We ran PET-OMAD-S (machine-learned potential) on cubic NiAlGe (space group F-43m) (under 16 GPa pressure) and found that its lowest q = 0 optical phonon frequency ν<sub>opt</sub> (minus sign if imaginary) is 262.7 cm^-1.

We ran vdW-DF2 on rhombohedral cesium dichlorobromide (CsBrCl<sub>2</sub>) (space group R-3m) and found that its compression modulus is 15 GPa.

When monoclinic CsHS<sub>3</sub> (space group P2<sub>1</sub>) is calculated with BEEF-vdW, the formation energy per atom is -0.5 eV/atom.

When tetragonal Fr<sub>2</sub>NaGaClF<sub>5</sub> (space group I4mm) is calculated with PBEsol, the average high-frequency dielectric constant is 2.581, the polarization-averaged long-wavelength refractive index is 1.607 and the birefringence Δn (n<sub>e</sub> − n<sub>o</sub>) is -0.015.

When trigonal ZrAs<sub>2</sub>O<sub>6</sub>F<sub>2</sub> (space group P-3m1) is calculated with PET-OMAD-S+D3(BJ) (machine-learned potential) (remark: without LO-TO splitting), the highest phonon wavenumber at q = 0 (without LO–TO splitting) is 996 cm^-1.

We ran MACE-MPA-0+D3(BJ) (machine-learned potential) on monoclinic aluminum sulfide (Al<sub>2</sub>S<sub>3</sub>) (space group C2/m) (under biaxial strain of -3% in the (001) plane, other dimensions fixed) (remark: without LO-TO splitting) and found that its highest phonon wavenumber at q = 0 (without LO–TO splitting) is 562 cm^-1.

We ran HSE06 on tetragonal Hf<sub>2</sub>MoIn (space group P4/mmm) (under 4 GPa pressure) and found that its lowest q = 0 optical phonon frequency ν<sub>opt</sub> (minus sign if imaginary) is 91.14 cm^-1.

We ran r2SCAN on cubic NaYRuH<sub>6</sub> (space group F-43m) ((111) biaxial strain, ε = -1.6%) and found that its lowest q = 0 optical phonon frequency ν<sub>opt</sub> (minus sign if imaginary) is 168.9 cm^-1, its average high-frequency dielectric constant is 4.941, its polarization-averaged long-wavelength refractive index is 2.223 and its birefringence Δn (n<sub>e</sub> − n<sub>o</sub>) is -0.003.

When rhombohedral WSTe (space group R3m) is calculated with HSE06+D3(BJ), the computed minimum direct band gap is 1.983 eV.

We ran DD-r2SCANH+SOC on Ca3Ga3Ge2SbO14 (space group P321) (on the lattice of Sr3Ga3Ge2SbO14) and found that its computed minimum direct band gap is 6.505 eV.

When InGaAl4As6 (space group P3m1) is calculated with PBEsol, the compression modulus is 68 GPa.

We ran HSE06 on monoclinic Ge<sub>5</sub>C<sub>3</sub> (space group Cm) and found that its near-Fermi-level density of states (DOS, window half-width ≈ 0.2 eV) is 0.097 states/eV per atom.